Calculated properties

amorphous InGaZnO4 with a low mass density of 4.75 g cm⁻³, Zn atom (bonded to 3 O; 3.98 Å from the defect) at an O vacancy (charge +2; the missing O was bonded to 1 In, 1 Ga and 1 Zn; nearest metals In at 2.3 Å, Zn at 2.4 Å, Ga at 2.7 Å, Zn at 2.9 Å and Zn at 3.5 Å) by r²SCAN (remark: not checked against measurements; a learned potential made the glass; includes a lasting rearrangement of the glass; without the cell's charged background, about 0.2 eV higher per unit of positive charge; with the core hole its sign may differ) -> initial-state ΔBE(Zn 1s) vs. the Zn mean in the defect-free film 0.31 eV, change in the atom's initial-state Zn 1s binding energy on introducing the defect 0.08 eV
amorphous oxide of In and Zn in the atomic ratio 1:3, Zn atom (bonded to 4 O; 3.24 Å from the defect) at interstitial H (charge -1; as H on metal; nearest metals Zn at 1.7 Å, Zn at 1.7 Å, Zn at 2.5 Å, Zn at 2.7 Å and Zn at 2.8 Å) by r²SCAN (remark: not checked against measurements; a learned potential made the glass; usually not the lowest form at this charge; without the cell's charged background, about 0.2 eV higher per unit of positive charge; with the core hole its sign may differ) -> initial-state ΔBE(Zn 1s) vs. the Zn mean in the defect-free film -0.69 eV, change in the atom's initial-state Zn 1s binding energy on introducing the defect -0.16 eV